Simulation summary

RhCoMn6 [P4/mmm]; r2SCAN meta-GGA; number of electrons in occupied 3d states per Mn atom 5.6; Mn 3d-band center vs. EF (occupied states) -3.37 eV; number of electrons in occupied 3d states per Co atom 7.9; Co 3d-band center vs. EF (occupied states) -2.28 eV; number of electrons in occupied 4d states per Rh atom 8.5; Rh 4d-band center vs. EF (occupied states) -3.06 eV
BiNiO3 [P21/m]; r2SCAN+U; number of electrons in occupied 6s states per Bi atom 1.5; centre of gravity of the occupied Bi 6s states with respect to the top of the valence band -8.93 eV; number of electrons in occupied 6p states per Bi atom 1.2; centre of gravity of the occupied Bi 6p states with respect to the top of the valence band -4.49 eV; number of electrons in occupied 3d states per Ni atom 8.2; centre of gravity of the occupied Ni 3d states with respect to the top of the valence band -2.93 eV
Ca4Au3Al [Pmm2]; r2SCAN meta-GGA; ωp 3.63 eV; root mean square (RMS) electron velocity on the Fermi surface 4.51 ×10⁵ m/s; interconnect figure of merit ρλ 18.7 ×10⁻¹⁶ Ω m²; ωp,min 2.81 eV; maximum plasma energy ħω_p 4.35 eV; resistivity–mean free path product along the best axis 14.1 ×10⁻¹⁶ Ω m²
BaNiS2 [Cmcm]; r2SCAN meta-GGA; electron effective mass along the c axis 0.48 mₑ; effective electron mass in the a direction 0.69 mₑ; effective electron mass in the b direction 1.2 mₑ
Cs2AgBr3 [Pnma]; r2SCAN+rVV10; number of electrons in occupied 5p states per Cs atom 6.0; centre of gravity of the occupied Cs 5p states with respect to the top of the valence band -6.99 eV; number of electrons in occupied 4d states per Ag atom 9.9; centre of gravity of the occupied Ag 4d states with respect to the top of the valence band -1.95 eV; number of electrons in occupied 4p states per Br atom 5.7; centre of gravity of the occupied Br 4p states with respect to the top of the valence band -1.45 eV
MoSc3K3O8 [C2/m]; r2SCAN+U; energy above the convex hull 29 meV per atom; volumetric mass density 3.66 g/cm^3
Mo4U2K6O21 [P-1]; r2SCAN shifted to the HSE06 gap; lowest photon energy with direct absorption coefficient α_dir ≥ 1 μm⁻¹ 4.19 eV; calculated absorption onset relative to the band gap 0.00 eV; lowest photon energy with direct absorption coefficient α_dir ≥ 10 μm⁻¹ 4.21 eV; coefficient of direct absorption for 589 nm light 0.00 per μm; ideal PCE at 0.5 μm absorber thickness (direct transitions only) 0.0 %
ordered TiTa0.5Nb0.5 [Cmcm]; r2SCAN meta-GGA; minimum Nb–Nb interatomic distance 2.73 angstrom; shortest Ta–Nb bond length 2.78 angstrom; minimum Ti–Ti interatomic distance 2.78 angstrom
rhodonite (MnSiO3) [P-1]; r2SCAN+U shifted to the HSE06 gap; 589 nm refractive index along an indicatrix axis inclined at 32° to a 1.72; refractive index (589 nm, 44° from c) 1.73; refractive index (589 nm, 50° from c) 1.74
NbPd6Au [P4/mmm]; r2SCAN meta-GGA; reflectance at 450 nm 62 %; reflectance at 550 nm 66 %; reflectance at 633 nm 68 %; reflectance at 650 nm 68 %
Zn2ScCa [P4/mmm]; r2SCAN meta-GGA; EFG tensor eigenvalue Vzz for Ca 1.97 ×10²¹ V/m²; asymmetry parameter of the electric field gradient at Ca 0.00; Ca quadrupolar coupling magnitude 1.95 MHz; frequency of the uppermost Ca NQR line 0.417 MHz; EFG tensor eigenvalue Vzz for Sc -0.80 ×10²¹ V/m²; asymmetry parameter of the electric field gradient at Sc 0.00
Ag3MgSc2 [P-3m1]; r2SCAN meta-GGA; DOS at the Fermi level 0.63 per eV per atom
RuBi4I2 [I4/m]; r2SCAN shifted to the HSE06 gap with spin–orbit coupling; static index of refraction (electronic only) 3.59; optical permittivity ε_opt 12.9; RI at 589 nm 3.75; long-wavelength refractive-index anisotropy 0.232; birefringence Δn at 589 nm 0.400; lowest photon energy with direct absorption coefficient α_dir ≥ 1 μm⁻¹ 1.11 eV
MgCoP2O7 [P-1]; r2SCAN+U; E_f -2.5 eV atom⁻¹
AgTeO4 [Cccm]; r2SCAN meta-GGA; density of states effective mass for electrons 4.8 mₑ; NC (300 K) 2.6e+20 cm^-3; splitting between the lowest CB and the next like-spin CB 2.13 eV; mh 2.4 mₑ; hole DOS effective mass 3.8 mₑ; effective valence band density of states (300 K) 1.9e+20 cm^-3
RbNaReH9 [Pnma]; r2SCAN meta-GGA; number of electrons in occupied 4p states per Rb atom 6.0; centre of gravity of the occupied Rb 4p states with respect to the top of the valence band -8.38 eV; number of electrons in occupied 5d states per Re atom 6.1; centre of gravity of the occupied Re 5d states with respect to the top of the valence band -1.17 eV; number of electrons in occupied 1s states per H atom 1.2; centre of gravity of the occupied H 1s states with respect to the top of the valence band -1.19 eV